First-principles data

Calculations on an H atom (neighbours In at 1.81 Å (which has 4 O), In at 2.08 Å (4 O); nearest O at 2.61 and 2.72 Å) at an O vacancy holding one H (charge +1; as H on metal; the missing O was bonded to 2 In and 1 Zn; nearest metals In at 1.9 Å, In at 2.0 Å, In at 3.2 Å, Zn at 3.4 Å and In at 3.4 Å) in low-density amorphous InGaZnO4 (5.53 g/cm³) with HSE06 on r2SCAN geometries (remark: such values missed their lab check, which had only other elements; a learned potential made the glass; includes a lasting rearrangement of the glass) yield a ²H C_Q of 0.062 MHz and an asymmetry parameter η of the electric field gradient tensor of 0.18.